First-principles data

formula & system & functional & remark & Ru-C distance in the transition state (breaking bond) [Å] & C-O distance in the transition state (forming bond) [Å] & magnitude of the transition state's imaginary frequency (rigid slab) [cm-1] & net Bader charge on the adsorbate in the transition state [e] & zero-point correction to the forward barrier [eV] \\
\hline
the reaction Ru(CH2CHCHCH2)(PhEt)* + O* → Ru(CH2CHCHCH2)* + cyclo[C(CH2CH3)(O)CHCHCHCHCH]* on Ru(0001) precovered with 7.5 O per nm² & 1.59 nm² cell, PhEt: ethylbenzene & rev-vdW-DF2 & the barrier may be far too high, as the path may not begin at the reactant's lowest pose; the barrier may be too low, as DFT didn't follow the whole path; DFT didn't follow the whole path & 2.70 & 1.48 & 168 & -0.20 & 0.06 \\